{"compound": "α-cristobalite SiO2(101) with 4.9 single silanols per nm²", "system": "band of the Mo-Cl stretch of Cl bonded to Mo (one mode per cell) at the reacting site after the step O-MoCl4* + AlEt3 → O-MoEtCl3* + AlEt2Cl (earlier: MoCl5 binds at O-H and loses Cl as HCl), 1.6 nm² cell", "method": "GGA-PBEsol", "remark": "not checked against measurements; another conformer than in r2SCAN+rVV10; the product may have lower forms; less sure, as it couples to atoms that were held", "surface-normal component of the infrared intensity per cell [km/mol]": 16}
{"compound": "adsorbate-free monoclinic HfO₂(1̄11)", "system": "band of the rock of CH3 bonded to N (the highest in wavenumber of 3 such; 2 modes per cell) at the reacting site after the step SiMe2(NMe2)2 → SiMe2(NMe2)* + NMe2*, slab model with a cell area of 1.3 nm²", "method": "r2SCAN+rVV10", "remark": "not checked against measurements; the product may have lower forms", "surface-normal component of the infrared intensity per cell [km/mol]": 25}
{"compound": "otherwise H-covered Si(110)", "system": "band of the symmetric Ge-B stretch of BH2 bonded to two Ge (one mode per cell) at the reacting site after the step B2H6(g) → BH3* + BH3(g) (at two bonded surface atoms (bare Ge and bare Ge)), 1.3 nm² cell", "method": "rev-vdW-DF2", "remark": "not checked against measurements; the product may have lower forms", "surface-normal component of the infrared intensity per cell [km/mol]": 0.5}
{"compound": "bare Ru(0001)", "system": "band of the bend of CH bonded to two C and Ru (the 2nd highest in wavenumber of 6 such; one mode per cell) at the reacting site after the step RuCp2 → C10H9Ru* + H* (RuCp2 dissociates at a C-H bond of a ring), 1.0 nm² cell", "method": "r2SCAN+rVV10", "remark": "not checked against measurements; the product may have lower forms", "surface-normal component of the infrared intensity per cell [km/mol]": 0.0}
{"compound": "clean p(2×2)-reconstructed Ge(100) surface with asymmetric dimers", "system": "band of the rock of CH2 bonded to C and N (mixed with the rock of CH3 bonded to C; the lower in wavenumber of 2 such; 4 modes per cell) at the reacting site after the step Hf(NEtMe)4 → Hf(NEtMe)3* + NEtMe*, slab model with a cell area of 1.3 nm²", "method": "rev-vdW-DF2", "remark": "not checked against measurements; the product may have lower forms", "surface-normal component of the infrared intensity per cell [km/mol]": 0.6}
{"compound": "Mo(110) with no preadsorbed species", "system": "band of the umbrella of CH3 bonded to In (one mode per cell) at the reacting site after the step InMe3 → InMe2* + Me*, slab model with a cell area of 1.1 nm²", "method": "rev-vdW-DF2", "remark": "not checked against measurements; the product may have lower forms", "surface-normal component of the infrared intensity per cell [km/mol]": 0.1}
{"compound": "amorphous InGaZnO4 with 6.9 OH per nm²", "system": "band of the O-H stretch of OH bonded to Al (one mode per cell) at the reacting site after the step O-AlMe(OiPr)* + H2O → O-Al(OH)(OiPr)* + CH4 (earlier: AlMe2(OiPr) monomer binds at O-H and loses Me as CH4), 1.2 nm² cell", "method": "rev-vdW-DF2", "remark": "not checked against measurements; one small patch, and a learned potential made the glass; the product may have lower forms", "surface-normal component of the infrared intensity per cell [km/mol]": 18}
{"compound": "β-Si₃N₄(0001) covered with NH₂ (6.0 nm⁻²) and NH (6.0 nm⁻²)", "system": "band of the antisymmetric Si-N stretch of NH bonded to two Si (one mode per cell) at the reacting site after the step N-H* + Si(nPr)(OMe)3 → N-Si(nPr)(OMe)2* + MeOH, slab model with a cell area of 1.5 nm²", "method": "rev-vdW-DF2", "remark": "not checked against measurements; the product may have lower forms", "surface-normal component of the infrared intensity per cell [km/mol]": 91}
{"compound": "AlN(101̄0) with all Al on-top sites singly occupied by OH and all N on-top sites by H", "system": "band of the bend of NH bonded to three Al (the higher in wavenumber of 2 such; one mode per cell) at the reacting site before the step O-H* + MoO2Cl2 → O-MoO2Cl* + HCl, slab model with a cell area of 0.9 nm²", "method": "rev-vdW-DF2", "remark": "not checked against measurements", "surface-normal component of the infrared intensity per cell [km/mol]": 0.0}
{"compound": "W(110) with no preadsorbed species", "system": "band of the skeletal bend at N bonded to two C and two W (mixed with the rock of CH3 bonded to N; the highest in wavenumber of 3 such; one mode per cell) at the reacting site after the step SiMe3(NMe2) → SiMe3* + NMe2*, slab model with a cell area of 1.1 nm²", "method": "GGA-PBEsol", "remark": "not checked against measurements; the product may have lower forms", "surface-normal component of the infrared intensity per cell [km/mol]": 0.0}
{"compound": "Ir(111) with no preadsorbed species", "system": "band of the C-H stretch of CH3 bonded to O (the 2nd highest in wavenumber of 3 such; one mode per cell) at the reacting site before the step OMe* + H* → MeOH (earlier: MeOH dissociates at a bond to H), slab model with a cell area of 1.0 nm²", "method": "r2SCAN+rVV10", "remark": "not checked against measurements", "surface-normal component of the infrared intensity per cell [km/mol]": 0.1}